Simulation summary

Se on Cu's site at the extrinsic stacking fault on (111) in Cu (space group Fm-3m) was studied in RPBE on r2SCAN geometries (remark: not checked against measurements), where its E_seg at the site nearest the fault plane, negative for binding equals -0.123 eV. Within DFT-r2SCAN, Zn on Zr's site in monoclinic ZrO2 (space group P21/c) (charge -2) is found to have a Zn displacement from the ideal lattice site of 0.13 angstrom.